- methylated amorphous SiO2 (a model of SiOCH), with 2.8 Si-CH3 and 1.4 OH per nm², reaction OH* + Hthd → thd* + H2O (Hthd = 2,2,6,6-tetramethyl-3,5-heptanedione (enol)), 1.45 nm² cell, gas at 10 Pa: transition-state theory on HSE06-D3(BJ)//r2SCAN+rVV10 (remark: r2SCAN+rVV10 missed its lab check on sticking probabilities; a higher saddle may lie on the way; one patch of a glass that a learned potential made; the slab may have a lower form) log10 of the site-normalized net reaction rate in s⁻¹ at 150 °C, with competing channels neglected -14.7, log10 of the site-normalized net reaction rate in s⁻¹ at 250 °C, with competing channels neglected -12.5, log10 of the site-normalized net reaction rate in s⁻¹ at 350 °C, with competing channels neglected -11.0, log10 of the site-normalized net reaction rate in s⁻¹ at 450 °C, with competing channels neglected -9.8